{"compound": "(201) TlF surface", "space_group": "No. 57", "system": "Tl-terminated, with F, Tl and F beneath, from the bulk band edges", "method": "hybrid DFT (HSE06)", "EA [eV]": 2.55}
{"compound": "(211) YCrB4 surface", "space_group": "No. 55", "system": "YCrB4-terminated, with YCrB4 beneath", "method": "DFT (r2SCAN)", "specific surface energy [J/m²]": 2.55}
{"compound": "(001) ScPt2Si surface", "space_group": "No. 63", "system": "Pt-terminated, with Pt beneath and, on the other side, ScSi-terminated, with Pt beneath", "method": "DFT (r2SCAN)", "average surface energy of the two slab faces [J/m²]": 2.17, "mean direction-averaged surface stress (tensile positive) [N/m]": 0.5}
{"compound": "Ca2PtSnO6", "space_group": "No. 14", "system": "oxygen monovacancy, site 4e at 0.14 0.2 0.45", "method": "r2SCAN with HSE06 band edges", "luminescence band width at 300 K for capture of an electron by the defect with charge +1 [eV]": 0.50}
{"compound": "(110) InS surface", "space_group": "No. 139", "system": "InS-terminated, with InS beneath, from the bulk band edges", "method": "DFT (r2SCAN)", "valence band maximum below the vacuum level [eV]": 4.74}
{"compound": "quartz (SiO2)", "space_group": "No. 154", "system": "pair made of a fluorine substitutional on oxygen and a silicon monovacancy", "method": "hybrid DFT (HSE06)", "remark": "the host may rearrange around v_Si(-2)", "E_b (> 0 is attractive) for (F_O–V_Si)′ formed from F_O• + V_Si′′ [eV]": 5.26}
{"compound": "BaAl2Te4", "space_group": "No. 125", "system": "nitrogen substitutional on tellurium", "method": "r2SCAN+rVV10 with HSE06 band edges", "remark": "further charges may be stable", "number of unpaired electrons per defect of charge 0": 1, "number of unpaired electrons per defect of charge -1": 0.00}
{"compound": "SrBiO3", "space_group": "No. 12", "method": "DFT (r2SCAN)", "energy above the ground-state hull [meV per atom]": 19, "E_coh per atom [eV atom⁻¹]": 4.50, "D_calc [g/cm³]": 7.33, "formation enthalpy with spin-orbit coupling [eV atom⁻¹]": -1.878}